Within PBE, fluorite-type nickel disilicide (at 16 GPa) (remark: without LO-TO splitting) is found to have a highest zone-center phonon of 371 cm⁻¹.
Within r2SCAN, W2Mo (Cmme) is found to have a volume of 15.9 Å³ per atom.
Experimentally, unstrained WS2 (P63/mmc) has a smallest direct gap of 2.0 eV (300 K, A exciton transition energy, exciton binding not added). Within HSE06, hexagonal tungsten(IV) sulfide (P63/mmc) (biaxial ε_∥ = +2%, (0001) plane) is found to have a theoretical smallest direct gap of 2.090 eV.
Pt3CoB4 (Pm) was studied in PBEsol, where its theoretical band gap equals 0.00 eV.
tetragonal Al3Co (P4/mmm) (uniaxially strained by +1.2% along [100]) was studied in EAM (force field) (remark: without LO-TO splitting), where its highest zone-center phonon equals 299 cm⁻¹.
HfB (Fm-3m) (on the lattice of HfC) was studied in r2SCAN, where its density of states within about 0.2 eV of the Fermi level equals 0.460 states/eV per atom and its mean Fermi velocity equals 7.802 10⁵ m/s.
tetragonal VCuKN2 (P-4m2) (-1.5% (001) biaxial strain, out-of-plane dimension fixed) was studied in LDA, where its density of states within about 0.2 eV of the Fermi level equals 0.468 states/eV per atom.
Within SevenNet-l3i5 (machine-learned potential), orthorhombic Sn2ZnO5 (Cmcm) is found to have a formation energy of -1.53 eV per atom.
half-Heusler BiNiLu was studied in PBEsol (remark: without LO-TO splitting), where its highest zone-center phonon equals 184 cm⁻¹.
Within PBEsol, RuMo2 (I4/mmm) is found to have a volume of 14.8 Å³ per atom.
monoclinic CuVCl2F (P2/m) was studied in PBEsol, where its volume equals 16.8 Å³ per atom.
Within PBE+D3(BJ), hexagonal MoWS4 (P-6m2) (uniaxially strained by +1.2% along [11-20]) is found to have a static dielectric constant of 12.3.